DFT results

DFT (r2SCAN) run on cubic Fe2TaIn (Fm-3m) finished: V/N = 15.0 Å3/atom
DFT (r2SCAN) run on tetragonal CsRb2CdH5 (I4/mcm) finished: V/N = 22.4 Å3/atom
DFT (r2SCAN) run on Ca2Cu3AuAl4 (P-4m2) finished: V/N = 18.3 Å3/atom
r2SCAN+rVV10 run on monoclinic Hg2Cr2TiS6 (C2/m) finished: V/N = 21.1 Å3/atom
DFT (r2SCAN) run on cubic Ag3AuIn8 (Pm-3m) finished: V/N = 24.1 Å3/atom
r2SCAN+U run on trigonal Sr3Fe2TeO9 (P-3m1) finished: V/N = 12.4 Å3/atom
DFT (r2SCAN) run on orthorhombic LaHfO2N (I212121) finished: V/N = 13.9 Å3/atom
r2SCAN+rVV10 run on rhombohedral Tl3PaSb3S8 (R-3m) finished: V/N = 27.3 Å3/atom